Calculated properties

Within r2SCAN, Ni2Pt2Zn3Ge in P4/mmm is found to have a D_calc of 12.33 g/cm³, an energy relative to competing phases of 65 meV atom⁻¹, a cohesive energy of 4.01 eV/atom and a DOS at E_F of 0.31 per eV per atom. Within r2SCAN, rhombohedral KGd2H2S2 in R-3m, No. 166 is found to have a mean atomic volume of 20 A^3/atom. Within r2SCAN, tetragonal Mg2AgIn in P4/mmm, No. 123 is found to have a D_calc of 5.54 g/cm³, an energy relative to competing phases of 16 meV atom⁻¹, a cohesive energy of 2.33 eV/atom and a DOS at E_F of 0.31 per eV per atom. triclinic Mg4CoV3P16O48 in P1, No. 1 was studied in r2SCAN+U, where its mean atomic volume equals 12 A^3/atom. Within r2SCAN, tetragonal Hf16Ni31HgAl16 in I-4m2, No. 119 is found to have a mean atomic volume of 14 A^3/atom. P15S2 in P21/c was studied in r2SCAN+rVV10, where its magnetization M equals 0.0 μB/atom. tetragonal CsRh8Sb5 in P4/mmm, No. 123 was studied in r2SCAN, where its magnetization M equals 0.0 μB/atom. rock-salt-derived Mg2NbN3 in C2/m, No. 12 was studied in r2SCAN, where its ΔE_f equals -1.2 eV/atom. Within r2SCAN+rVV10, hexagonal Gd2O3 in P-3m1, No. 164 is found to have a D_calc of 8.58 g/cm³, an energy relative to competing phases of 14 meV atom⁻¹ and a cohesive energy of 7.17 eV/atom. In experiments on Gd2O3 (Ia-3), the density is 7630 kg/m³. K5SbH3I in Pmc21 was studied in r2SCAN+rVV10, where its mean atomic volume equals 30 A^3/atom. orthorhombic Na4LiInO4 in Pmmn, No. 59 was studied in HSE06, where its calculated bandgap energy equals 3.4 eV. The (332) surface of Y4Pd3 in I-43d was studied in r2SCAN, where its surface energy σ equals 1.1 J/m2.